BeCd2Hg3Te6 [P3m1, No. 156] by DFT-r2SCAN -> me* 0.04 m0
Lu3NbO7 [Cmcm, No. 63] by DFT-HSE06 (remark: doubtful) -> me* 1.87 m0
MgSc2Se4 [I-42m, No. 121] by DFT-PBEsol -> me* 1.20 m0
ordered Mg0.75Cd0.25O [Cmmm, No. 65] by r2SCAN+D3(BJ)-ATM -> me* 0.31 m0
ScAlO3 [P2_1/m, No. 11] by DFT (LDA) -> me* 2.71 m0
Be3Cd2Zn2Te7 [R3m, No. 160] by DFT-r2SCAN -> me* 0.16 m0
In5GaSe3S3 [P3m1] by r2SCAN+rVV10 -> me* 0.15 m0
Bi3SbS3Te3 [Pm, No. 6] by DFT-r2SCAN -> me* 0.20 m0
Ca2PbS3 [P-3m1, No. 164] by DFT-HSE06 -> me* 0.33 m0
BaCaW2O8 [I-4m2, No. 119] by DFT-PBEsol -> me* 1.08 m0
ordered Ba0.5Sr0.5Te [R3m, No. 160] by DFT (LDA) -> me* 0.49 m0
ScGa2AlN4 [P3m1] by OFR2 -> me* 0.23 m0